Calculated properties

r2SCAN+rVV10 gives initially clean m-ZrO2(-111) with substitutional S_O at an areal density of 5.3 nm⁻² (A = 1.33 nm² per surface cell) a mean net atomic charge (Bader) of added S with 3 Zr neighbours of -1.15 e and a d_S-Zr (avg.), added S bound to 3 Zr of 2.611 angstrom.
r2SCAN+rVV10 on rev-vdW-DF2 geometries predicts that an ordered monolayer of the thiol C11H24S (R-SH → RS* + ½ H2, R = undecyl) on clean Ru(0001) single-crystal surface (remark: not checked against measurements; a small difference, which magnifies errors) has an energy change per molecule added on taking the packing density from 3.97 to 4.54 per nm² (negative if energy is released) of -3.1 eV and an energy change per molecule added on taking the packing density from 4.54 to 5.29 per nm² (negative if energy is released) of -2.6 eV.
LDA on r2SCAN+rVV10 geometries predicts that a shorted KNbO3-based FeCAP (P4mm phase, (001) orientation) with Al(001) electrodes (17 cation planes thick, ending in KO, fcc Al strained to fit the film, abrupt single-domain model) (remark: the same calculation in r2SCAN+rVV10 missed its lab check; an electrode reconstructed; sensitive to the k-mesh; carriers spilled into the film in r2SCAN+rVV10, so barriers and fields reflect a pinned band edge, not the interface; includes any change in the interface's bonding) has a Φ_n(P away from electrode) − Φ_n(P toward electrode) of 0.22 eV.
B2GP-PLYP-D3(BJ)//ωB97X-D3(BJ) gives gaseous Mo(CO)3(CNMe)⁺ (doublet, cation of: tricarbonyl(methyl isocyanide)molybdenum) a ΔE_el(doublet → quartet) of 0.48 eV.
DD-RSH-CAM predicts that As on N's site in wurtzite InN [P63mc] (remark: this method missed its lab check) has a lowest stable net charge of 0.00 e.
r2SCAN+rVV10 predicts that wurtzite Al0.67Sc0.33N with Gd on 16.7% of the cation sites (stress-free, one quasi-random Al24Sc16Gd8N48 cell) has a mean BEC of Al perpendicular to c of 2.70 e, a Z*_33(Al), mean, with axis 3 along c of 2.72 e, a mean BEC of Sc perpendicular to c of 3.05 e, a Z*_33(Sc), mean, with axis 3 along c of 3.33 e, a mean BEC of Gd perpendicular to c of 3.22 e and a Z*_33(Gd), mean, with axis 3 along c of 3.41 e.
rev-vdW-DF2 gives the CH2C(O)CHNC* fragmentation step giving CH2C(CH)O* + CN* on an Cu(111) slab (remark: not checked against measurements) a surface reaction energy ΔE, each adsorbate in its own cell of 0.40 eV.
ωB97M-V/SMD//B3LYP-D4 predicts that transition state 3 in the aqueous-phase Ge–O scission of the GeO2 model cluster GeCl3-OGeH3 by HF (3 further explicit waters, etchant at 1 mol/L, associative path; at this point: Ge-O breaks and H transfer) has a Wiberg bond order (WBO) of the germanium–oxygen bond to the leaving group of 0.04, an IAO charge on the central Ge atom of 1.32 e and a q_IAO(leaving O) of -0.81 e.
optB88-vdW//rev-vdW-DF2 predicts that SiClCH3(a) → SiCH3(a) + Cl(a) on the Si-terminated (10-12) face of TaSi2 (remark: the same calculation in rev-vdW-DF2 missed its lab check) has a transition-state energy relative to the adsorbed reactant of 0.37 eV.
LAK on r2SCAN geometries gives a Ga atom (bonded to 5 O; 2.98 Å from the defect) at an O vacancy (charge +2; the missing O was bonded to 1 In and 2 Ga; nearest metals Ga at 2.1 Å, In at 2.2 Å, Ga at 2.4 Å, Zn at 3.0 Å and Ga at 3.0 Å) in amorphous InGaZnO4 quenched at 270 K/ps (remark: such values missed their lab check; a learned potential made the glass; includes a lasting rearrangement of the glass) a ⁷¹Ga QCC (C_Q) of 6.5 MHz.
RPBE//rev-vdW-DF2 predicts that the reaction SiF* + H* → HF* + Si* on Si/Ti-terminated C54-TiSi2(131) (axes a < b < c) (remark: not checked against measurements) has a surface reaction energy ΔE, each adsorbate in its own cell of 0.50 eV.
HSE predicts that substitutional cobalt on the zirconium site in HfZrO4 [Cmmm, No. 65] (remark: not converged with the cell's size; less sure for a partly filled d or f shell; the host's gap may be too narrow; this method missed its lab check) has a (+3/0) thermodynamic transition level above the valence band edge of 0.60 eV and a (+3/0) thermodynamic transition level below the conduction band edge of 4.71 eV.
r2SCAN ΔSCF on r2SCAN+rVV10 geometries gives a surface O atom (bonded to H and Si, and to Al of the adsorbate; 0.1 Å above the adsorbate-free surface's top heavy atom) beside intact adsorbed Al(NMe2)3 on hydroxylated α-cristobalite SiO2(101) (single silanols, 4.9 OH/nm²) (surface coverage 0.61 nm⁻²) (remark: its lab check passed, but had no case like this; at best metastable, as a reacted form is lower) an O 1s core ionization energy (relative to the vacuum level of the surface with no adsorbate, calibrated using one experimental peak) of 539.97 eV, an O 1s binding energy shift relative to the substrate peak of 2.00 eV, an initial-state O 1s chemical shift referenced to the substrate signal of 1.85 eV and a final-state (screening) contribution to the O 1s binding energy shift from the substrate line of 0.15 eV.
PBEsol on rescaled r2SCAN geometries gives a free-standing 0.7 nm thick (110) film of Nb [Im-3m] (3 atomic layers) (remark: this method missed its lab check on elements' work functions) a Φ of 4.67 eV.
RPBE gives MgAl2 [I41/amd, No. 141] (remark: not checked against measurements) an aa component of the squared intraband plasma frequency, (ħω_p,aa)² of 78.7 eV² and a c-axis Drude plasma energy squared of 70.4 eV².
PBE0-D3(BJ) on r2SCAN+rVV10 geometries predicts that the reaction Si-N + H2 → Si-H + H-N of one molecule with one Si-N bond in amorphous-phase Si2N2O (single 1.77 Å bond picked for low TS energy, attacked Si 4-fold coordinated by N, leaving N 3-fold coordinated by Si with its other bonds at 120° and 132° to this one) (remark: a learned potential made the glass) has a calculated HOMO–LUMO gap at Γ of the initial molecule-free cell of 5.91 eV, a calculated supercell band gap at Γ with the unreacted molecule nearby of 5.93 eV and a calculated HOMO–LUMO gap of the product cell at Γ of 5.79 eV.
RPBE on rescaled r2SCAN geometries gives a free-standing 1.94 nm thick (100) film of RhAl [Pm-3m] (13 atomic layers, both faces Al-terminated, 300 K, current along [010]) (remark: not checked against measurements) a Sharvin conductance per unit width of 15.5 G₀/nm, a ballistic conductance per unit area of 0.610 ×10¹⁵ S/m², a conductance per unit cross section relative to bulk in the ballistic limit of 1.27, a σ/σ_bulk (same constant τ) of 0.982 and a majority-spin fraction of the ballistic conductance of 60 %.
PBEsol on rescaled r2SCAN geometries (VASP) gives interstitial Cu at the intrinsic stacking fault on (111) in Si [Fd-3m] (charge +1, relative to its lowest site in the bulk) (remark: not checked against measurements) a site energy at 0.0 Å from the fault center with 6 Si neighbors of 0.009 eV.
r²SCAN gives an In atom (bonded to 4 O; to 5 O without the defect; 2.25 Å from the defect) at an O vacancy holding two H (charge +2; as one H on metal and a hydroxyl; the missing O was bonded to 2 In and 1 Ga; nearest metals Ga at 1.9 Å, In at 2.3 Å, In at 2.3 Å, Ga at 3.6 Å and In at 3.7 Å) in amorphous In-Ga oxide (In:Ga = 1:1) (remark: such values missed their lab check, which had only other elements; a learned potential made the glass) a C_Q (e²qQ/h) of ¹¹⁵In of -239 MHz and an asymmetry η_Q of the quadrupole coupling tensor of 0.37.
GGA-PBEsol predicts that P42/nmc ZrO2 containing 12.5 cation% Y, 6.25 cation% Ce and compensating vacancies on 3.12% of O sites (no applied stress, one SQS realization with cell contents Zr26Y4Ce2O62) has a shortest pseudocubic lattice parameter of 5.127 angstrom, an intermediate-length cell edge in the pseudocubic setting of 5.143 angstrom and a pseudocubic long-axis length of 5.159 angstrom.
RPBE on rescaled PBEsol geometries predicts that a freestanding 0.23-nm-thick (111)-oriented thin film of Pt [Fm-3m, No. 225] (1-atomic-layer slab, [1-21] transport direction, 300 K) (remark: not checked against measurements) has a Sharvin conductance per unit width of 7.30 G₀/nm, a ballistic conductance per unit area of 2.45 ×10¹⁵ S/m², a conductance per unit cross section relative to bulk in the ballistic limit of 1.20 and a σ/σ_bulk (same constant τ) of 1.83.
r2SCAN+rVV10 predicts that an O atom (bonded to S, and to Ir of the surface; one of 2 alike) of intact adsorbed SO2 on (2×2)-O_fcc/Ir(111) at θ_O = 0.25 (surface coverage 0.98 nm⁻²) (remark: a bond of the surface opens) has an O-S bond distance of 1.54 angstrom, an O–Ir(surf) bond length of 2.08 angstrom and a Δz above the uppermost heavy atom of the adsorbate-free surface of 0.8 angstrom.
PBEsol + non-self-consistent spin-orbit coupling on rescaled r2SCAN geometries gives a free-standing 0.48 nm thick (111) film of Au [Fm-3m] (2 atomic layers, 300 K, current along [10-1]) (remark: not checked against measurements) a Sharvin conductance per unit width of 6.22 G₀/nm, a ballistic conductance per unit area of 1.02 ×10¹⁵ S/m², a conductance per unit cross section relative to bulk in the ballistic limit of 1.12 and a σ/σ_bulk (same constant τ) of 1.05.
RPBE//rev-vdW-DF2 predicts that CO2(ads) on F-precovered Rh(111) with an F areal density of 11.9 × 10^14 cm⁻² (lateral cell area: 1.01 nm²) (remark: the same calculation in rev-vdW-DF2 missed its lab check on clean surfaces; it binds differently on the clean surface) has a ΔΔE_ads vs. clean surface (positive = weaker binding) of 0.27 eV.
r2SCAN + defect scattering theory predicts that interstitial N in Mo3Si [Pm-3n] (remark: not checked against measurements) has a dilute-limit defect resistivity per at.% of 15.5 μΩ cm per at.%.
r2SCAN + Boltzmann transport predicts that RhSi (010) face, MnP-type, carrying 15.6 deposited oxygen atoms per square nanometre, put down at random and annealed (2 structures sampled and averaged, surface repeat unit of 142 Å²) (remark: this method missed its lab check on pure metals) has a 1 − p, with p the Fuchs specularity parameter (0 for specular reflection) of 0.917, a surface-scattering contribution to the resistivity–thickness product per surface, thick-film limit, averaged over current directions of 182.58 μΩ cm nm, a Δρ·d per surface, thick-film limit, I ∥ [100] of 321.16 μΩ cm nm and a Δρ·d per surface, thick-film limit, I ∥ [001] of 45.54 μΩ cm nm.
HSE06-D3(BJ) on r2SCAN+rVV10 geometries predicts that bilayer α-In2Se3 with oppositely polarized layers (tetrahedral sides outward) in AbBcA BaCcB registry (P_⊥ = 0.5 GPa, sites bottom → top, anions uppercase) (remark: not checked against measurements; a layer's own planes slip at some shifts, so it may keep its form only by symmetry) has a dipole potential step (upper vacuum relative to lower vacuum) of 17.5 mV.
LAK on r2SCAN geometries gives an H atom (neighbours In at 1.80 Å (which has 4 O), In at 2.22 Å (5 O); nearest O at 2.63 and 2.67 Å) at an O vacancy holding one H (charge 0; as H on metal; the missing O was bonded to 3 In and 1 Ga; nearest metals In at 2.2 Å, Ga at 2.5 Å, In at 2.7 Å, In at 2.9 Å and Zn at 3.4 Å) in amorphous In-Ga-Zn-O (In:Ga:Zn = 5:1:6) (remark: a learned potential made the glass; it may ionize in a larger cell; this form is never the stable one in HSE06) a s-projected atomic spin population (PAW sphere) of 0.002 electrons.
ωB97M-V//ωB97X-D3(BJ) gives the gas-phase dissociative ionization e⁻ + TiF3(NMe2) → TiF3 + NMe2⁺ + 2 e⁻ (remark: not checked against measurements; a ground state's spin is unsure; the ion is taken intact, though it has a lower isomer) a minimum energy thermochemically required for the reaction at 0 K of 11.84 eV.
r2SCAN+rVV10 predicts that a freestanding (101)-oriented HfO2 thin film 7 cation layers thick, cut from the ferroelectric orthorhombic Pca2_1 phase (bulk P ∥ c, clean slab) (remark: not checked against measurements; it may have no barrier to the lower form; only metastable) has a vacuum level of the positively polarized surface relative to the negatively polarized surface of -2.31 eV.
harmonic transition-state theory on optB88-vdW//rev-vdW-DF2 gives AlHBr2_ads → AlHBr_ads + Br_ads on aluminum-terminated Al3Ti(110) (remark: the same calculation in rev-vdW-DF2 missed its lab check on barriers) a lg(k_fwd/s⁻¹) at 200 °C of 9.9, a lg(k_fwd/s⁻¹) at 300 °C of 10.3, a lg(k_fwd/s⁻¹) at 400 °C of 10.7, a log10 of the site-normalized backward rate constant in s⁻¹ at unit coverages, 300 °C of 12.5 and a log10 of the reactive sticking probability at 300 °C of 0.0.
r2SCAN + T-matrix and Boltzmann transport gives substitutional palladium in cubic diamond (C) (1E20 defects/cc, defect charge +2, free-carrier scattering off) (remark: this method missed its lab check on dopants that give free carriers) a lattice thermal conductivity suppression (1 − κ_L/κ_L,0) at 300 K of 77 % and an additional thermal resistivity at 300 K of 1.4 m K/kW.